Simulation summary

Crystal  Theory  Remark  Result
CCHCHCHC(C)CHC* → CCHC(C)CHCCHC* + H* on Ru(10-11)  harmonic transition-state theory on rev-vdW-DF2  this method missed its lab check on barriers  log10 k_fwd (s⁻¹) at 200 °C 5.9; log10 k_fwd (s⁻¹) at 300 °C 7.2; log10 k_fwd (s⁻¹) at 400 °C 8.1; log10 of the backward rate constant in site⁻¹ s⁻¹ at 300 °C and unit coverages 2.5
elementary step cyclo[C(CH2CH3)(O)CHCHCHCHCH]* + O* -> cyclo[C(CH2CH3)(O)CCHCHCHCH]* + OH* on the Mo(321) surface  harmonic transition-state theory on optB88-vdW//rev-vdW-DF2  the same calculation in rev-vdW-DF2 missed its lab check on barriers  log10 of the site-normalized forward rate constant in s⁻¹ at unit coverages, 200 °C -2.7; log10 of the site-normalized forward rate constant in s⁻¹ at unit coverages, 300 °C 0.0; log10 of the site-normalized forward rate constant in s⁻¹ at unit coverages, 400 °C 2.0; log10 of the backward rate constant in site⁻¹ s⁻¹ at 300 °C and unit coverages 4.7